Computed values

With r²SCAN+U, we obtain for V2LuO6 (P-1, No. 2) a root-mean-square displacement of Lu along one axis at 298 K of 0.071 Å, a root-mean-square displacement of V along one axis at 298 K of 0.063 Å and a root-mean-square displacement of O along one axis at 298 K of 0.084 Å.
Calculations on 2H beta-gallium selenide with r²SCAN+rVV10 yield a root-mean-square displacement of Ga along one axis at 298 K of 0.107 Å and a root-mean-square displacement of Se along one axis at 298 K of 0.103 Å.
With r²SCAN, we obtain for pyrochlore Pt2Tl2O7 a root-mean-square displacement of Tl along one axis at 298 K of 0.072 Å, a root-mean-square displacement of Pt along one axis at 298 K of 0.046 Å and a root-mean-square displacement of O along one axis at 298 K of 0.070 Å.
With r²SCAN+rVV10, we obtain for CdYCsSe3 (Cmcm, No. 63) a root-mean-square displacement of Cs along one axis at 298 K of 0.155 Å, a root-mean-square displacement of Y along one axis at 298 K of 0.105 Å, a root-mean-square displacement of Cd along one axis at 298 K of 0.121 Å and a root-mean-square displacement of Se along one axis at 298 K of 0.109 Å.
With r²SCAN, we obtain for Cu2HgSiS4 (I-42m) a root-mean-square displacement of Cu along one axis at 298 K of 0.128 Å, a root-mean-square displacement of Hg along one axis at 298 K of 0.139 Å, a root-mean-square displacement of Si along one axis at 298 K of 0.085 Å and a root-mean-square displacement of S along one axis at 298 K of 0.096 Å.
Calculations on VCaLiF6 (P312, No. 149) with r²SCAN+U yield a root-mean-square displacement of Li along one axis at 298 K of 0.127 Å, a root-mean-square displacement of Ca along one axis at 298 K of 0.092 Å, a root-mean-square displacement of V along one axis at 298 K of 0.084 Å and a root-mean-square displacement of F along one axis at 298 K of 0.116 Å.
Calculations on RhV3 (Pm-3n, No. 223) with r²SCAN yield a root-mean-square displacement of V along one axis at 298 K of 0.062 Å and a root-mean-square displacement of Rh along one axis at 298 K of 0.057 Å.
With r²SCAN+rVV10, we obtain for MgCs2Cl4 (Pnma, No. 62) a root-mean-square displacement of Cs along one axis at 298 K of 0.195 Å, a root-mean-square displacement of Mg along one axis at 298 K of 0.153 Å and a root-mean-square displacement of Cl along one axis at 298 K of 0.213 Å.